{"formula": "hexagonal Co", "sg": "#194", "case": "(10-10) face, unreconstructed, terrace termination with the short first interlayer spacing", "xc": "r2SCAN+rVV10 on rescaled PBEsol geometries", "remark": "not checked against measurements", "workfunction [eV]": 4.8, "experimental value": "Co (phase not stated): work function 5 eV (clean surface in vacuum)"}
{"formula": "the reaction N2H4* → 2 NH2* on Ir(111) precovered with 1.9 acac per nm²", "case": "1.61 nm² cell, acac: acetylacetonate", "xc": "rev-vdW-DF2", "remark": "not checked against measurements", "ΔE_rxn (species adsorbed separately) [eV]": -0.99}
{"formula": "aqueous conversion of [Sn(C2H7O7P2)(H2O)4]⁺ (roughly square pyramidal, singlet, ligand bound by 1 phosphoryl O, protonated at alcohol O and phosphoryl O ×3) to [Sn(C2H7O7P2)(H2O)3]⁺ (seesaw, singlet, ligand bound by 1 phosphoryl O, protonated at alcohol O and phosphoryl O ×3)", "case": "balanced by liquid water; ligand, in any protonation state: 1-hydroxyethane-1,1-diphosphonate", "xc": "PBE0-D3(BJ)/SMD//B3LYP-D4 with no outer waters", "remark": "not checked against measurements", "standard Gibbs free energy change at 25 °C [kJ/mol]": -4.0}
{"formula": "bare Ni(111)", "case": "ordered monolayer of the carboxylic acid C7H5F9O2 (R-COOH → RCOO* + ½ H2, R = 1H,1H,2H,2H-perfluorohexyl), 2.75 molecules per nm², 1 per cell", "xc": "r2SCAN+rVV10 on rev-vdW-DF2 geometries", "remark": "not checked against measurements; uncertain by about 0.2 μB", "adsorbate-induced shift in the spin moment of the FM slab [μB per molecule]": 0.4}
{"formula": "the gas-phase dissociative electron attachment e⁻ + Te(tBu)Cl → TeCl + tBu⁻", "xc": "ωB97M-V//ωB97X-D3(BJ)", "remark": "not checked against measurements", "thermochemical threshold Eth(0 K) [eV]": 2.19}
{"formula": "biaxially strained (+1.5%) clean Si(001)-(2×1)", "case": "reaction Pb (adatom) + Si (top layer) → Pb (top layer) + Si (adatom) (an adatom's exchange into the top layer), periodic surface cell, 2.44 nm²", "xc": "rev-vdW-DF2//r2SCAN+rVV10", "remark": "not checked against measurements; a bare dimer is flat rather than buckled in some state; a structure isn't fully relaxed; its electronic state is in doubt; on this stretched face a flat dimer may be lower", "activation energy [eV]": 1.63, "reverse activation energy [eV]": 1.23}
{"formula": "silicon (001)-2x1 passivated with hydrogen except at the sites involved", "case": "reaction GeCl3* + H* → GeCl2* + HCl(g) (elimination from an adsorbed fragment; the group's Cl leaves with the other site's H) at the two atoms of one dimer (Si-GeCl3 and Si-H), slab area 2.36 nm² per cell", "xc": "r2SCAN+rVV10", "remark": "the path's product lies well above the lowest", "ZPVE correction to the reaction energy to the separated products [eV]": -0.09}
{"formula": "β-Si3N4(0001) covered with NH2 (6.0 nm⁻²) and NH (6.0 nm⁻²)", "case": "band of the twist of NH2 bonded to Hf and Si (mixed with the wag of NH2 bonded to Hf and Si; the higher in wavenumber of 2 such; one mode per cell) at the reacting site before the step N-H* + N-Hf(NH2)3* → (N)2Hf(NH2)2* + NH3 (earlier: HfCl4 binds at N-H and loses Cl as HCl, then NH3 replaces the grafted group's Cl with NH2, releasing HCl (three times)), supercell cross-section 1.5 nm²", "xc": "rev-vdW-DF2", "remark": "such values missed their lab check in r2SCAN+rVV10", "harmonic frequency ω [cm-1]": 1011}
{"formula": "gaseous Zr(OiPr)2", "case": "name: diisopropoxozirconium", "xc": "G0W0@ωB97X-D3(BJ)//ωB97X-D3(BJ)", "remark": "not checked against measurements; a ground state's spin is unsure; spin-contaminated", "binding energy of occupied level 19, counted from the highest, with levels of like energy grouped [eV]": 37.0}
{"formula": "hydroxylated alpha-phase Al2O3(1-102) carrying 4.1 on-top OH and 4.1 bridging OH per nm²", "case": "etch step HF(g) → F (on 1 Al) + H (on 1 O) (HF splitting its H-F bond, starting over Al and O), supercell cross-section 1.22 nm²", "xc": "r2SCAN+rVV10", "remark": "not checked against measurements", "reaction energy ΔEr (product relative to isolated reactants) [eV]": -2.23}
{"formula": "amorphous In-Ga oxide (In:Ga = 3:1)", "case": "O atom (bonded to 1 In and 2 Ga; 3.98 Å from the defect) at interstitial H (charge -1; as H on metal; nearest metals In at 1.8 Å, In at 2.3 Å, Ga at 2.4 Å, Ga at 2.6 Å and Ga at 2.9 Å)", "xc": "r2SCAN", "remark": "not checked against measurements; a learned potential made the glass; it may ionize in a larger cell; usually not the lowest form at this charge; without the cell's charged background, about 0.2 eV higher per unit of positive charge; with the core hole its sign may differ", "ΔEB(O 1s, initial state) with respect to the pristine-film O average [eV]": -0.37, "initial-state chemical shift of the O 1s XPS binding energy from the same atom's defect-free value [eV]": -0.10}
{"formula": "diamond (C)", "case": "substitutional Au dopant (AuC), charge state -1, 2 unpaired electrons", "xc": "PBEsol (partly with r2SCAN force constants) + T-matrix", "remark": "not checked against measurements; leaves out scattering by the defect's spin or reorientation; rough, as its spin state depends on the k-points", "lowest-lying phonon scattering resonance frequency, phase-shift derived, sharp or broad [THz]": 2.8}
{"formula": "the reaction SiI3CH3* → SiI2CH3* + I* on Si/Ti-terminated C54-TiSi2(131) (axes a < b < c)", "xc": "RPBE//rev-vdW-DF2", "remark": "not checked against measurements; an adsorbate has partly split", "ΔE_rxn (species adsorbed separately) [eV]": -1.43}
{"formula": "GB diffusion of N in bcc Mo (along the Σ5(210)[001] STGB)", "xc": "PBEsol", "remark": "the same calculation in r2SCAN missed its lab check; may depend on the cell's width", "diffusion activation energy along [001], including any defect formation [eV]": 0.98, "activation energy difference relative to bulk diffusion, along the easiest direction [eV]": 0.19, "Ea,gb(min) − Ea,bulk + ΔE_seg [eV]": -2.03}
{"formula": "boron at the coincidence-lattice interface between Ru(0001) and the N-terminated (000-1) face of wurtzite-structure AlN", "case": "A = 0.76 nm² per solute, coincidence lattice of 4:3 surface meshes, azimuthal rotation 30°, AlN strained by 0.5% and 0.5%", "xc": "RPBE", "remark": "the same calculation in r2SCAN missed its lab check; an idealized interface, with no sites tried inside the AlN", "Rice-Wang change in cleavage work per impurity atom (negative when embrittling), impurity left on the Ru side of the cleaved interface [eV]": -0.27}
{"formula": "the product complex of the gas-phase protolysis Nb((CH3)3CN)(N(CH3)2)3 + H2O2 → Nb((CH3)3CN)(N(CH3)2)2(OOH) + HN(CH3)2", "case": "singlet", "xc": "r2SCAN-D4//ωB97X-D3(BJ)", "remark": "not checked against measurements", "enthalpy at 298 K with respect to the infinitely separated reactants [kJ/mol]": -138.1}
{"formula": "Co diffusion along the Σ3(111)[1-10] symmetric tilt GB in fcc Cu", "xc": "RPBE", "remark": "the same calculation in r2SCAN missed its lab check", "E_segr vs the solute in its ground-state site in bulk Cu (<0 = bound) [eV]": 0.00}
{"formula": "a-In-Ga-O (cation ratio In:Ga = 1:1)", "case": "Ga atom (with a share of the trapped electrons; neighbours O at 1.83, 1.85 and 1.94 Å; nearest metal In at 2.57 Å; 1.59 Å from the defect) at an O vacancy (charge 0; the missing O was bonded to 1 In and 2 Ga; nearest metals In at 1.3 Å, Ga at 1.6 Å, In at 3.5 Å, Ga at 3.5 Å and Ga at 3.5 Å)", "xc": "HSE06 ΔSCF on r2SCAN geometries", "remark": "not checked against measurements; a learned potential made the glass; includes a lasting rearrangement of the glass", "Ga 2p binding energy relative to the average for gallium in the defect-free film [eV]": -0.32}
{"formula": "oxidative attack of aqueous HO2⁻ on the Ge–Si bond of the Ge(OH)3–SiH3 cluster model of SiGe", "case": "with 3 extra water molecules treated explicitly, 1 mol L⁻¹ etchant, oxidation via a multistep mechanism", "xc": "B3LYP-D4/C-PCM", "remark": "this method missed its lab check; ωB97M-V's barriers for Ge and SiGe are far above those from measured etch rates", "Gibbs free energy increase at 25 °C between the two points that define the ωB97M-V barrier [kJ/mol]": 78.4}
{"formula": "cleavage of adsorbed CH3 to adsorbed CH2 plus adsorbed H on Ni/Si-terminated NiSi(111) precovered to 5.2 CH3 per nm²", "case": "cell cross-section 1.16 nm^2", "xc": "rev-vdW-DF2", "remark": "this method missed its lab check on clean surfaces' barriers", "Ea from the adsorbed reactant [eV]": 0.78, "difference in gas-referenced transition-state energy between the covered and clean surfaces (covered − clean) [eV]": 0.49}
{"formula": "H3O⁺-assisted hydrolysis of the Hf–N bond of HfF3-NH2 (a model cluster for the oxidized hafnium nitride surface) in water", "case": "3 additional explicit water molecules, 1 M etchant, hydrolysis", "xc": "PBE0-D3(BJ)/SMD//B3LYP-D4", "remark": "this method missed its lab check; includes the metal's uptake of water; the metal may hold too few waters", "Gibbs free energy of association of the separated reactants into the reactant complex at 25 °C [kJ/mol]": -142.3, "Gibbs free energy of the TS relative to separated reactants, Hf-N cleavage with H transfer, at 25 °C [kJ/mol]": -91.1, "G_rel of the product complex (25 °C, reference: infinitely separated reactants) [kJ/mol]": -165.3}
{"formula": "B1 SrO with 1 substitutional Ba on the Sr sublattice per 16-formula-unit supercell", "case": "zero stress, Im-3m, pseudocubic axes a ≤ b ≤ c", "xc": "PBEsol on r2SCAN+rVV10 geometries", "remark": "this method missed its lab check", "optical dielectric constant along the a axis": 3.90, "optical dielectric constant along the b axis": 3.90, "electronic (ion-clamped) permittivity along c": 3.90}
{"formula": "C-type Y2O3", "case": "Zr–Hf defect pair (ZrY–HfY), charge +1, spin 1/2, on the Y site with 6 O at a mean 2.28 Å and the Y site with 6 O at a mean 2.28 Å, about C1 symmetry, nucleus: Y with 6 O at 2.23 to 2.44 Å, 3.82 Å from the atom with the most spin", "xc": "r2SCAN on HSE06 geometries", "net unpaired spin inside the atomic Voronoi polyhedron [electrons]": 0.128}
{"formula": "Ga_Si near the SiO2/Al0.25Ga0.75N polar-face interfaces", "case": "6.0 Å into a-SiO2 from interface 1, where SiO2 meets the metal-polar (0001) face of Al0.25Ga0.75N, site with 4 bonds to O", "xc": "TASK", "remark": "one site in one model; includes a wider rearrangement of the stack; involves a charge at which the stack's own anions bond to each other; the same calculation in HSE06 missed its lab check", "effective U for charge state 0 [eV]": 0.83}
{"formula": "monoclinic HfO2", "sg": "#14", "case": "Cu–Sc defect pair (Cu_i–Sc_Hf), charge -2, atom: Cu with 4 O at 1.94 to 2.43 Å, 1 Sc at 2.55 Å and 4 Hf at 2.55 to 2.84 Å, part of the defect", "xc": "PBEsol ΔSCF on r2SCAN geometries", "remark": "such values missed their lab check, which had only other elements", "Cu 2p core-level shift with respect to Cu_Hf in the -3 charge state [eV]": 1.99}
{"formula": "wurtzite AlN", "sg": "#186", "case": "Ge–Ga defect pair (GeAl–GaAl), charge 0, spin 1/2, about Cs symmetry, nucleus: Al with 4 N at 1.86 to 1.89 Å, 3.19 Å from the atom with the most spin", "xc": "r2SCAN on HSE06 geometries", "remark": "this charge is never the stable one; the isotropic part lacks core polarization", "isotropic ²⁷Al HFCC [MHz]": 21.9, "²⁷Al anisotropic hyperfine constant b (A∥ = a + 2b) [MHz]": 2.06}
{"formula": "amorphous In-Ga-Zn oxide (In:Ga:Zn = 1:3:2)", "case": "O atom (of a hydroxyl; neighbours Zn at 2.06 Å (which has 4 O), Ga at 2.07 Å (6 O), In at 2.50 Å (4 O); H at 0.971 Å; 0.97 Å from the defect) at interstitial H (charge -1; as a hydroxyl; nearest metals Ga at 2.4 Å, Zn at 2.5 Å, In at 2.6 Å, Zn at 2.8 Å and Zn at 2.8 Å)", "xc": "r2SCAN ΔSCF", "remark": "a learned potential made the glass; metals trap two of the electrons, and in HSE06 such forms are almost never as stable as charge +1; without the cell's charged background, about 0.2 eV higher per unit of positive charge", "O 1s binding energy relative to the average for oxygen in the defect-free film [eV]": 1.34}
{"formula": "α-cristobalite SiO2(101) slab bearing 4.9 single silanols (≡Si-OH) per square nanometer of surface", "case": "gain peak (mostly the rock of CH3 bonded to C) in the infrared difference spectrum (after less before, reacting groups only, field normal to the surface, 20 cm-1 line width) of the step O-H* + Hf(OEt)4 → O-Hf(OEt)3* + EtOH, supercell cross-section 1.6 nm²", "xc": "r2SCAN+rVV10", "remark": "not checked against measurements; the product may have lower forms", "per-cell gain in infrared absorption intensity, given as that of one equally tall line [km/mol]": 15}
{"formula": "Ti-O bond breaking by F⁻(aq) in TiO2 modeled as a Ti(OH)3-OTi(OH)3 cluster", "case": "4 added explicit waters, c(etchant) = 1 mol/L, via initial addition of the new group to the metal", "xc": "B3LYP-D4/C-PCM", "remark": "this method missed its lab check; the metal has fewer neighbors than in many solids, so may react far more easily than its film; the metal may hold too few waters; ωB97M-V's barriers on metals are below measured ones; forms with a further bridge, which can be much lower, were left out", "Gibbs free energy increase at 25 °C between the two points that define the ωB97M-V barrier [kJ/mol]": 43.9}
{"formula": "orthorhombic Ni2Si", "sg": "#62", "case": "vacancy-assisted Sc migration, substitutional on the Ni site, paired with a Ni vacancy, b < a < c setting", "xc": "PBEsol on r2SCAN geometries", "remark": "not checked against measurements; activation energies built on it missed their lab check", "Em along [100] [eV]": 1.94, "upper bound on the migration barrier within the (001) plane [eV]": 1.96, "upper bound on the barrier to 3D long-range migration, Em [eV]": 2.14, "highest transition-state energy among the impurity hops, referenced to the ground-state impurity–vacancy complex [eV]": 1.85}
{"formula": "CH3NH2* on Al/Cu-terminated θ-CuAl2(101)", "xc": "rev-vdW-DF2", "closest N(ads)–Al(surf) contact [Å]": 2.07, "r(C–H) within the adsorbate [Å]": 1.10, "r(C–N) within the adsorbate [Å]": 1.49, "d_max(N-H) within the adsorbate [Å]": 1.04}
{"formula": "the gas-phase ligand exchange AlHF2 + SiH4 → AlH2F + SiH3F", "xc": "transition-state theory with Eckart tunneling on ωB97M-V//ωB97X-D3(BJ)", "remark": "not checked against measurements", "decadic logarithm of the reaction rate constant in cm³ per molecule per second at 100 °C in the high-pressure limit": -20.4, "decadic logarithm of the reaction rate constant in cm³ per molecule per second at 200 °C in the high-pressure limit": -18.9, "decadic logarithm of the reaction rate constant in cm³ per molecule per second at 300 °C in the high-pressure limit": -17.8, "decadic logarithm of the reaction rate constant in cm³ per molecule per second at 400 °C in the high-pressure limit": -17.0}